SnGe4 (space group C2/m), neutral Ge vacancy (site 3 of 4), 30-atom cell by hybrid DFT (HSE06) => density of states within about 0.4 eV of the Fermi level 0.191 states/eV per atom
MoRh2Cu (space group I4/mmm), neutral Cu-on-Rh antisite, 32-atom cell by BEEF-vdW => density of states within about 0.4 eV of the Fermi level 0.662 states/eV per atom
BiPd6Mn (space group P4/mmm), Ni on the Pd site (next to 2 Bi, 2 Mn and 8 Pd), 1 in 24 by DFT-PBEsol => density of states within about 0.4 eV of the Fermi level 0.698 states/eV per atom, spin polarisation near the Fermi level 6.68 %, net spin moment of the cell 19.08 μB, largest spin moment on one atom 3.983 μB
Rh5Sc2P2 (space group P4/mmm), neutral Sc on the P site, 36-atom cell by MGGAC => density of states within about 0.4 eV of the Fermi level 0.502 states/eV per atom